First-principles data

## trigonal HgCd₅Se₃Te₃ (P3m1, no. 156)
Stillinger-Weber (force field) results
bulk modulus B: 47 GPa

## BeInAlTeSe3 (P1)
r2SCAN meta-GGA results
bulk modulus B: 44 GPa

## tetragonal barium aluminum copper arsenide (BaAlCuAs₂) (I4̄m2, no. 119)
HSE06 hybrid DFT results
bulk modulus B: 60 GPa

## tetragonal ScBa₂O₃Cl (P4/nmm, no. 129)
MACE-MPA-0 (machine-learned potential) results
bulk modulus B: 63 GPa

## Cs2CaSe2 (Ibam)
DFT (PBEsol) results
bulk modulus B: 18 GPa

## orthorhombic Al₂NP (Pmn2₁, no. 31)
DFT (PBEsol) results
bulk modulus B: 119 GPa

## trigonal hafnium tantalum gallium nitride (HfTa₃Ga₂N₂) (P3m1, no. 156)
SevenNet-0 (machine-learned potential) results
remark: doubtful: it relaxed to a cell whose proportions differ from the given one's by over 8%
bulk modulus B: 190 GPa

## tetragonal Al₄PAsSb₂ (P4̄m2, no. 115)
DFT (PBEsol) results
bulk modulus B: 65 GPa

## trigonal magnesium zinc oxide (MgZn₂O₃) (P3̄m1, no. 164)
DFT (PBEsol) results
bulk modulus B: 178 GPa

## monoclinic intermetallic Sr₄ZnCdBi₄ (Cm, no. 8)
SevenNet-l3i5+D3(BJ) (machine-learned potential) results
remark: doubtful: it relaxed to a cell whose proportions differ from the given one's by over 8%
bulk modulus B: 29 GPa

## monoclinic AlIn₂P₂Sb (Cm, no. 8)
DFT (PBEsol) results
bulk modulus B: 62 GPa

## rhombohedral potassium scandium indium bromide (KScIn₂Br₆) (R3, no. 146)
DFT (PBEsol) results
bulk modulus B: 14 GPa